Calculated properties

PBEsol gives AlInAs2 (P-6m2) a density of 4.913 g/cm³, a mean distance to the nearest neighbour of 2.580 Å, a lattice constant a of 4.469 Å, a lattice constant c of 5.700 Å and a mean distance from the As site to its 5 nearest neighbours of 2.688 Å.

PBE predicts that CSi3 (P-4m2) (at 9 GPa) (remark: without LO-TO splitting) has a highest zone-center phonon frequency of 666 cm-1.

PET-MAD-S 1.6 (machine-learned potential) gives rutile SnO2 (P42/mnm) (Pnnm starting model) an energy relative to the rutile structure of 0.000 meV/atom.

PET-OMat-S (machine-learned potential) predicts that Zn5Cu4Ni (P4/mmm) has a bulk modulus of 117 GPa.

r²SCAN predicts that CuIr (P4/mmm) has a formation energy of 0.27 eV/atom.

SevenNet-l3i5 (machine-learned potential) gives CSi9 (I-4m2) a bulk modulus of 100 GPa.

LDA+U gives Bi2FeAlO6 (C2/m) (remark: doubtful) a net magnetic moment of 0.49 μB/atom.

PBEsol gives Ni2RuTiSi8 (Cmmm) (at 16 GPa) a longest distance from Ti to its first shell of neighbours of 2.489 Å and a change in volume of -8.072 %.

MACE-MPA-0 (machine-learned potential) predicts that a sheet of Al2SeS has a mean in-plane Young's modulus of the sheet of 71.02 N/m.

PBEsol predicts that Pt2Ti2SiGe (P-4m2) ([100] axis strained uniaxially by -2.4%) has a lattice constant c of 5.970 Å, a density of 9.662 g/cm³, a mean distance to the nearest neighbour of 2.522 Å, a shortest distance from Pt to its first shell of neighbours of 2.504 Å, a longest distance from Pt to its first shell of neighbours of 2.574 Å and a mean transverse strain of 0.810 %.

PET-OMat-S (machine-learned potential) predicts that Fe4Pd2AlBi (R3m) has a shear modulus (Hill average) of 33.23 GPa, a Young's modulus (Hill average) of 90.55 GPa, a Poisson's ratio (Hill average) of 0.362, a longitudinal speed of sound in a polycrystal of 4.066 km/s, a transverse speed of sound in a polycrystal of 1.889 km/s and an elastic Debye temperature of 256.9 K.

LDA gives NiCoSi4 (P4/mmm) a density of states within about 0.2 eV of the Fermi level of 0.174 states/eV per atom.

MACE-MPA-0 (machine-learned potential) gives Si4CGe3 (Amm2) ([010] axis strained uniaxially by +1%) a volume of 18.6 Å³/atom.

PBE+D3(BJ) predicts that Sn4Se5S3 (Cm) ([001] axis strained uniaxially by +1.5%) has a volume of 24.8 Å³/atom.

r²SCAN gives a sheet of NbS2 a density of states within about 0.2 eV of the Fermi level of 0.626 states/eV per atom.

PBE gives SnGe2Si3N8 (Pm) a static dielectric constant of 10.3.